First-principles data

crystal  symmetry  system  theory  density of states within about 0.4 eV of the Fermi level [states/eV per atom]
MoN6Sc5  C2/m  -  r²SCAN+SOC  0.379
Ag4Sr  I4/mmm  neutral vacancy on the Ag sublattice (8-fold site), 25-atom host supercell  optB86b-vdW  0.351
Mo3TiV8  P3m1  Ta on the Mo site (next to 3 Mo, 1 Ti and 12 V), 1 out of 9  HSE06  0.469
BaGeNi  Cmce  -  optPBE-vdW  0.729
HfZrMoIr  F-43m  neutral Hf-on-Ir antisite, 32-atom cell  AM05  0.686
BiP2Sr4  I-42d  Ba on the Sr site, 1 out of 16  r2SCAN  0.756
Ni2TeY5  Fmmm  Se on the Te site, 1 out of 4  LDA  1.022
Cu3Ge  P6_3/mmc  Ni on the Cu site, 1 out of 18  PBEsol  0.316